Relaxed structures from a DFT study of Zn on Hf's site near the interface of amorphous HfO2 on amorphous InGaZn4O7

They can include metastable forms and reference structures, such as a clean host or a free molecule. Learned potentials proposed many of the starting structures, and made any amorphous part.

A periodic cell (Ga22Hf79In22O314Zn89, charge +2), relaxed in HSE06:
526
Lattice="11 11 0 -11 11 0 0 0 26.5684" pbc="T T T"
O -6.579 8.643 0.027
Zn -0.855 11.562 0.194
O 3.212 6.717 0.464
O 0.151 7.306 0.612
O 2.991 17.445 0.601
O -0.01 18.172 0.7
In 1.512 2.613 0.817
O -1.331 9.699 0.752
O 5.141 8.698 0.948
O -4.226 8.951 0.889
In 1.528 13.559 0.906
Zn -0.09 21.902 0.925
O 2.217 9.884 1.031
Zn -3.567 7.126 1.086
O 9.477 9.543 1.054
O -9.166 10.027 1.059
Zn -3.585 17.884 1.238
O -4.77 5.619 1.296
Zn -8.162 8.387 1.282
O -4.883 16.455 1.264
O 1.521 4.603 1.371
Zn -5.08 12.789 1.398
O 1.312 15.521 1.45
O -5.787 10.964 1.502
Zn 5.884 13.062 1.463
Zn 2.91 8.28 1.629
O 6.387 8.602 1.564
In -3.099 10.482 1.663
In 7.556 10.526 1.71
O -0.246 12.736 1.888
O -0.155 1.672 1.974
Zn 4.379 5.93 1.965
Zn -7.694 11.07 1.976
Zn 3.53 11.053 1.988
O 5.456 11.299 2.03
Zn 4.411 16.902 1.956
Zn -0.791 8.115 2.149
O -3.202 12.434 2.306
O 7.769 12.527 2.331
Zn -0.887 19.018 2.325
Zn -5.499 9.141 2.447
O -8.398 12.84 2.413
O 2.626 12.772 2.496
O 5.213 14.543 2.537
O -5.632 14.16 2.6
O -2.11 4.162 2.68
Zn -4.092 4.447 2.718
O -6.822 7.82 2.734
O -2.183 15.15 2.722
Zn -4.152 15.32 2.738
Ga -1.716 2.392 2.765
O -2.489 7.317 2.754
Ga -1.736 13.407 2.774
O -2.559 18.186 2.826
O 4.082 7.617 3.001
Zn 1.444 5.12 3.187
Zn 1.421 16.208 3.214
O 3.444 5.277 3.611
O -4.012 9.926 3.587
Zn 0.933 12.792 3.648
Zn 0.952 1.809 3.665
O 0.127 6.439 3.713
Zn 5.456 8.765 3.693
In -7.304 14.136 3.733
O 3.38 16.493 3.651
O 7.066 9.895 3.789
In 3.644 14.247 3.762
O 0.086 17.481 3.768
O -0.73 9.159 3.912
O -7.084 10.577 3.89
O 4.011 10.338 4.008
O -0.687 20.155 4.039
In -1.946 5.734 4.105
Zn 5.702 11.414 4.088
In -2.011 16.703 4.185
O 1.655 3.484 4.393
Zn -2.809 8.683 4.443
Zn -5.3 11.231 4.365
O 1.647 14.512 4.385
O -1.063 1.869 4.496
O -1.032 12.856 4.474
Ga 3.685 18.166 4.453
O -3.906 4.89 4.633
O 2.12 8.309 4.611
O -3.995 15.902 4.632
O 2.206 19.354 4.642
Ga 3.466 6.873 4.708
Zn -0.86 10.928 4.712
Ga 0.352 7.907 4.8
Zn 8.325 8.83 4.778
Zn 10.171 10.959 4.771
Ga 0.439 18.895 4.877
O 4.976 13.104 4.976
O -9.719 11.338 5.095
O 1.278 11.277 5.073
O -6.039 13.072 5.075
Ga 2.704 9.972 5.183
Ga -8.262 10.07 5.15
O 5.085 7.545 5.484
Zn -4.691 14.38 5.524
Zn 6.337 14.381 5.494
O -5.945 7.431 5.625
O -2.724 7.195 5.656
O -2.771 18.181 5.76
Zn 0.998 4.66 5.858
O -0.99 4.954 5.862
Zn 0.96 15.629 5.912
O -1.041 15.913 5.901
Zn -1.474 3.058 6.086
Zn -4.503 6.156 6.077
O -2.119 10.406 6.086
O 8.901 10.386 6.146
Zn -1.458 14.009 6.108
Zn -4.537 17.191 6.073
O 2.422 6.041 6.193
O 5.966 10.84 6.344
O -4.995 10.861 6.341
O 2.19 16.985 6.473
O 0.074 7.904 6.609
Ga 1.181 12.311 6.635
O 0.017 18.901 6.647
Ga 1.185 1.377 6.652
Zn -5.663 9.003 6.74
Zn 4.67 12.272 6.717
O -3.261 13.412 6.723
O 7.732 13.402 6.712
O -7.617 9.691 6.849
Zn -6.355 12.262 6.801
O 0.433 3.005 6.921
Zn 5.294 9.005 6.851
O 3.244 9.446 6.91
Ga -3.336 11.505 6.925
Ga 7.619 11.483 6.916
O 0.438 13.942 6.931
O 5.326 15.524 6.885
O -5.632 15.599 6.915
In -1.566 6.549 7.32
Zn -0.849 9.557 7.35
O 2.855 12.083 7.362
In -1.569 17.522 7.38
Zn -0.806 20.558 7.443
Zn 3.673 5.26 7.54
O -8.176 12.215 7.459
Zn 3.648 16.248 7.498
Zn 1.98 7.688 7.582
O 0.131 0.289 7.709
O 0.096 11.271 7.703
Zn 1.777 18.434 7.767
O -3.394 5.519 7.968
O -3.336 16.486 8.086
O -4.698 8.33 8.335
O 6.242 8.293 8.409
In -4.419 14.676 8.447
In 6.551 14.65 8.415
Ga -8.349 10.452 8.462
Ga 2.658 10.452 8.493
O 5.229 13.004 8.47
O -5.766 13.055 8.506
Zn 0.614 3.893 8.714
O -0.33 5.584 8.723
O -1.668 8.395 8.728
O 7.677 11.228 8.727
O -3.338 11.256 8.736
Zn 0.655 14.883 8.72
O 3.445 6.873 8.768
O -0.246 16.614 8.756
O -1.63 19.383 8.804
O 1.447 20.068 8.835
O 2.581 4.155 8.932
O 1.439 9.103 8.886
O 2.612 15.119 8.944
O 3.461 17.872 8.912
Zn 3.333 13.335 9.201
Zn -7.705 13.354 9.217
Ga 0.253 0.916 9.444
Zn -6.4 8.349 9.446
Ga 0.24 11.929 9.429
In -4.273 6.455 9.59
O 4.184 10.236 9.624
O -6.815 10.251 9.6
Zn 5.75 11.506 9.58
Zn -5.275 11.558 9.612
In -4.256 17.482 9.647
Zn 4.556 8.295 9.668
O -0.304 2.584 9.813
In 7.706 9.339 9.847
In -3.354 9.353 9.79
O 2.045 11.799 9.8
O -0.32 13.598 9.81
O -8.961 11.734 9.855
O 5.364 15.887 10.038
O -5.66 15.936 10.072
In -0.153 8.955 10.242
In -0.059 19.95 10.344
In 3.296 5.554 10.444
O -0.91 10.905 10.379
O 10.113 10.886 10.388
Zn -2.751 12.343 10.445
Zn 8.276 12.34 10.408
O -3.654 14.118 10.43
O 7.377 14.109 10.374
Ga -0.73 5.938 10.452
In 3.319 16.481 10.486
Ga -0.699 16.924 10.49
O -4.949 7.984 10.831
O -2.577 6.119 10.856
O 6.231 8.055 10.93
O -2.543 17.115 10.897
O 4.077 13.103 11.039
O 0.469 7.176 11.058
O -4.127 10.994 11.091
O 6.923 11.005 11.086
O -6.959 13.109 11.053
O 0.547 18.129 11.09
Zn 5.586 14.33 11.363
Zn -5.454 14.362 11.374
O -2.1 8.898 11.469
In -7.667 10.971 11.538
In 3.345 11.026 11.534
O -2.001 19.888 11.538
Zn -2.555 4.259 11.581
O 3.74 7.343 11.564
Zn -2.562 15.259 11.635
O -0.535 4.563 11.681
O -0.563 15.554 11.731
Zn -0.238 2.623 11.771
Zn -0.235 13.622 11.768
O -9.401 9.793 11.961
O 1.585 9.93 11.958
Zn 2.016 8.066 12.068
O 2.302 15.614 12.11
O 3.718 17.89 12.117
O 2.417 4.71 12.157
Zn 2.059 18.937 12.204
Zn -1.56 10.623 12.258
Zn 9.457 10.64 12.277
O -1.921 12.592 12.306
O 9.09 12.603 12.288
Zn -8.268 13.694 12.398
Zn 2.747 13.691 12.419
Zn -2.698 7.398 12.512
Ga -5.824 7.947 12.539
Zn -2.702 18.393 12.533
Ga 5.174 8.019 12.587
O -6.285 9.72 12.588
O 4.753 9.829 12.633
Zn 6.432 10.816 12.946
O 1.025 1.833 12.975
Zn 0.598 5.472 13.037
Zn -4.622 10.778 12.954
O 1.012 12.884 13
Zn 0.576 16.429 13.095
O -5.856 14.991 13.209
O 5.148 15.021 13.169
O 6.536 7.004 13.396
O -4.449 7.068 13.409
O 3.7 12.02 13.447
O -2.813 4.119 13.502
O -7.258 11.908 13.463
O -2.796 15.086 13.569
O 1.466 7.149 13.677
Zn -9.927 10.849 13.711
Zn 1.048 10.902 13.699
Zn 3.483 16.135 13.655
Zn 3.485 4.957 13.823
O -1.415 6.674 13.804
O -4.455 12.608 13.812
O 6.558 12.641 13.777
Ga 8.282 13.295 13.848
O 1.38 18.119 13.823
Zn -4.5 5.12 13.919
O -0.797 9.973 13.903
Ga -2.724 13.255 13.878
Zn -4.479 16.08 13.929
O -1.475 17.664 13.914
O -0.779 20.976 13.943
Zn -0.23 8.122 14.278
O -3.832 9.615 14.325
O 7.198 9.562 14.281
O 2.921 3.127 14.41
O 2.955 14.245 14.438
Zn -0.267 19.105 14.36
O -0.05 4.279 14.591
O 4.523 8.11 14.592
Zn -6.918 10.239 14.62
Zn 4.069 10.319 14.565
Hf -6.199 13.194 14.691
Hf 4.813 13.275 14.66
O -0.058 15.28 14.677
O -6.494 8.217 14.783
O -8.816 9.731 14.933
O 2.22 9.748 14.874
Hf 1.08 2.66 14.997
Hf 1.143 13.694 15.013
O 9.367 12.569 15.147
O -1.7 12.518 15.213
Hf -1.719 5.276 15.259
Hf 2.594 7.718 15.336
Hf -2.229 10.289 15.431
Hf 8.748 10.298 15.397
Hf -1.716 16.253 15.36
O 3.04 5.745 15.528
Hf 6.524 7.815 15.49
Hf -4.469 7.871 15.533
O 3.099 16.774 15.49
Hf 2.576 18.729 15.455
O -3.737 5.909 15.562
O -10.059 11.825 15.629
O 0.962 11.849 15.598
O -3.738 16.866 15.602
O -6.228 11.681 16.04
O 4.783 11.688 15.968
O 0.655 7.942 16.068
O -2.501 8.327 16.111
O -5.951 14.757 16.057
O 5.093 14.774 16.058
O -2.806 3.777 16.157
O -2.801 14.749 16.243
O 0.612 19.01 16.213
O -2.529 19.323 16.155
O 7.548 11.515 16.47
O -3.439 11.429 16.609
O -0.732 9.979 16.725
O 1.826 3.277 16.801
Hf 1.333 10.236 16.845
O 1.853 14.286 16.843
O -0.849 21.014 16.789
O 5.876 9.101 16.934
Hf -9.713 10.265 16.903
O -1.192 5.996 17.029
O -5.577 6.585 17.018
O 5.401 6.566 17.004
O 2.946 8.724 17.102
O -5.107 9.107 17.054
Hf 8.773 13.121 17.141
Hf 3.401 15.61 17.133
Hf 3.334 4.628 17.214
O -8.114 8.756 17.227
Hf -2.25 13.049 17.229
O -1.188 17.02 17.171
Hf -4.379 4.755 17.331
Hf -4.44 15.647 17.314
Hf -0.799 7.954 17.49
Hf -0.913 19.019 17.538
Hf 5.87 11.055 17.584
Hf -5.172 11.073 17.696
O -0.724 3.503 18.007
O -0.703 14.477 18.033
Hf 4.468 7.917 18.143
O -9.049 11.677 18.113
O 1.956 11.672 18.05
O -0.801 1.078 18.244
Hf -6.502 7.936 18.185
O -3.761 13.842 18.323
O 7.281 13.867 18.265
O 2.99 6.26 18.421
O -0.866 12.029 18.369
O 3.008 17.224 18.358
Hf 0.934 2.303 18.525
Hf 0.942 13.254 18.547
O -6.117 15.263 18.507
O 4.936 15.315 18.502
O 0.575 9.187 18.601
O -3.279 5.816 18.702
O -3.342 16.74 18.74
O 0.325 20.418 18.725
O -2.175 8.613 18.909
O 4.726 9.881 18.897
O 7.529 11.236 18.922
O -6.33 9.888 18.985
Hf -1.392 5.095 19.127
O -3.587 11.286 19.061
O 5.118 12.528 19.121
O -2.269 19.606 19.087
O 2.325 3.816 19.176
O 0.182 6.59 19.158
O -5.933 12.483 19.243
O 2.371 14.789 19.218
Hf -1.417 16.007 19.172
Hf 9.438 10.643 19.407
O 0.334 17.88 19.378
Hf -1.754 10.574 19.566
O -5.37 7.416 19.844
O 5.481 7.372 19.863
Hf 1.826 5.701 20.114
Hf -6.803 14.239 20.105
Hf 4.252 14.281 20.082
Hf 1.897 16.691 20.066
Hf -3.445 18.355 20.125
Hf 7.245 12.983 20.19
O -2.326 3.574 20.347
Hf -3.325 7.639 20.257
Hf -3.827 12.996 20.339
Hf 4.362 11.059 20.428
O -2.304 14.579 20.366
O 0.597 1.923 20.536
Hf 1.148 8.978 20.478
O 2.398 10.528 20.511
Hf 0.984 19.743 20.481
Hf -6.667 10.946 20.601
O 0.704 12.953 20.567
O -0.006 15.618 20.695
O 2.701 18.552 20.743
O -0.066 4.621 20.757
O 2.615 7.587 20.846
O -8.7 10.329 20.782
O 8.971 12.049 20.773
O -2.031 6.335 20.903
O -2.081 12.106 20.89
O -1.974 17.295 20.9
O -0.291 10.318 20.97
O 5.977 14.389 21.096
O -5.084 14.489 21.111
O -0.508 21.048 21.113
O 3.488 4.852 21.221
O -2.763 9.5 21.203
O -7.623 12.683 21.224
O 3.462 12.741 21.234
O 3.594 15.975 21.229
O 6.194 11.529 21.312
O -4.878 11.539 21.461
Hf -0.942 13.631 21.54
Hf -1.038 2.689 21.587
O 7.115 8.621 21.639
Hf -6.263 7.347 21.703
Hf 4.902 7.643 21.803
O -6.214 9.407 21.879
O 4.588 9.624 21.88
O -0.077 7.89 22.046
Hf 1.753 11.802 22.024
Hf -9.346 11.86 21.967
O -4.224 7.911 22.177
O -0.035 18.819 22.175
O -4.689 17.169 22.29
O 1.36 5.84 22.375
Hf -0.764 5.861 22.392
Hf -0.714 16.796 22.383
O 1.421 16.804 22.379
O -5.218 5.841 22.643
O 1.434 9.685 22.644
Hf -4.284 9.996 22.625
O 7.958 13.517 22.697
O -3.21 13.595 22.684
Hf 6.414 10.239 22.766
O 1.741 3.043 22.91
Hf -0.91 9.882 22.903
O -0.156 1.086 23.022
O -0.083 12.112 22.99
O 1.854 14.004 22.982
Hf 6.596 15.058 22.954
Hf -4.428 15.187 22.957
Hf 2.893 4.597 23.132
Hf 2.955 15.577 23.146
Hf -0.895 20.916 23.146
O -0.668 3.897 23.218
O 3.628 6.896 23.163
O -0.646 14.801 23.204
O 1.307 20.683 23.197
Hf 1.653 7.734 23.284
O -2.636 5.527 23.443
O 8.279 10.864 23.445
O 3.617 18.323 23.391
O -2.615 10.915 23.492
O -2.526 16.522 23.502
Hf 1.561 18.607 23.53
O 4.679 14.511 23.646
O -6.317 14.57 23.603
O -2.027 8.361 23.85
O 5.725 8.386 23.8
O -8.504 11.821 23.851
O -2.078 19.387 23.938
O 2.536 11.716 23.983
Hf -3.768 7.123 24.132
O 5.725 11.683 24.129
Hf -3.673 18.117 24.081
O -5.206 11.638 24.251
Hf 0.527 2.513 24.532
O -4.784 8.949 24.466
Hf 0.551 13.461 24.542
O 0.221 6.881 24.584
Hf -3.269 12.489 24.587
Hf 7.843 12.501 24.658
O 0.01 17.773 24.667
O 0.04 9.737 24.818
Hf -6.895 12.889 24.818
O 2.464 16.682 24.807
Zn -1.814 4.209 24.905
O 2.649 5.636 24.892
O 2.647 8.551 24.926
Hf 4.058 12.965 24.911
O 7.258 14.578 24.945
Zn -1.807 15.178 24.913
O 5.788 5.914 24.951
O -3.675 14.569 24.965
O -0.253 20.822 25.136
O -1.425 2.126 25.193
O -5.285 6.189 25.246
Hf 4.169 7.132 25.176
Hf -9.106 10.413 25.247
O -1.415 12.865 25.309
O 2.177 19.373 25.316
O 2.433 2.939 25.497
Hf -7.031 7.13 25.453
Hf 2.066 10.398 25.577
O 2.404 13.995 25.564
O 0.062 4.229 25.72
Hf -1.023 8.199 25.685
O -0.023 15.121 25.725
O -7.244 11.106 25.847
O -2.644 7.004 25.921
Zn 5.602 10.658 25.916
Hf -1.137 19.16 25.866
Hf -5.364 10.2 26.026
O -2.875 18.141 26.013
O 0.842 1.013 26.076
O 5.338 8.695 26.13
O 0.909 12.021 26.113
O 3.808 11.331 26.166
Zn -5.022 15.349 26.211
Zn 6.031 15.484 26.235
Hf 1.22 5.787 26.323
O 7.36 11.31 26.287
O -3.644 11.388 26.31
O -5.837 13.593 26.337
O 5.182 13.736 26.364
Hf 1.093 16.705 26.387
